In the lab, undoped MgN2Si (Pna21) shows a band gap of 5.6 eV (X-ray emission and absorption). r²SCAN gives a Se atom occupying a N lattice site (Se$_\text{N}$) (site 1 of 2) in orthorhombic MgN$_2$Si (1 of 16 replaced) a computed largest spacing between adjacent energy levels near the Fermi level of 2.901 eV and a computed HOMO-LUMO gap of 1.028 eV.

In experiments on HfO2 (P21/c), the band gap is 5.7 eV (monoclinic). HSE12s predicts that m-HfO$_2$ has a computed largest spacing between adjacent energy levels near the Fermi level of 6.042 eV and a computed HOMO-LUMO gap of 6.042 eV.

HSE06 gives Li2CoGeS4 (Pc) a computed largest spacing between adjacent energy levels near the Fermi level of 2.993 eV, a computed HOMO-LUMO gap of 2.993 eV and a maximum local spin moment of 2.585 Bohr magnetons.

HSE06 predicts that AgCu$_2$PS$_4$ (Pmn2$_1$, No. 31) has a computed largest spacing between adjacent energy levels near the Fermi level of 2.428 eV and a computed HOMO-LUMO gap of 2.428 eV.